r2SCAN meta-GGA predicts that the tetragonal SrPdZnGa2(100) surface in I-4m2, #119 (4.4 Å thick film) has a surface energy of 0.93 J m⁻².

BLYP predicts that the (001) surface of SrPdP in P213 (6.4 Å film) (remark: doubtful: it includes the strain energy of another functional's geometry) has a surface energy of 0.71 J m⁻².

r2SCAN meta-GGA gives the (100) surface of Cd2Hg2ZnSe5 in I-4m2 (8.5 Å film) a surface energy of 0.28 J m⁻².

DFT (PBEsol) gives the monoclinic FePt2Ni8(100) surface in C2/m, #12 (6.2 Å thick film) a surface energy of 2.60 J m⁻².